[PBEsol] orthorhombic Ge2NiPd (space group Pmn21): enthalpy of formation = -0.41 eV/atom
[PBE+D3(BJ)] monoclinic In2SeTe (space group Cm): enthalpy of formation = -0.36 eV/atom
[PBE] trigonal C2Cs2Pt (space group P-3m1) (remark: doubtful: it includes the strain energy of another functional's geometry): enthalpy of formation = -0.12 eV/atom
[PBE] monoclinic C2NbTa (space group C2/m): enthalpy of formation = -0.65 eV/atom
[MACE-MPA-0 (machine-learned potential)] tetragonal Co4Fe (space group I4/mmm): enthalpy of formation = 0.03 eV/atom
[PBE] HfZrCN (space group P4/mmm): enthalpy of formation = -1.40 eV/atom
[MACE-MPA-0 (machine-learned potential)] rock salt hafnium carbide: enthalpy of formation = -1.03 eV/atom [lab value: formation enthalpy -209.6 kJ/mol]
[PBEsol] monoclinic HZO (space group P21/m): enthalpy of formation = -3.59 eV/atom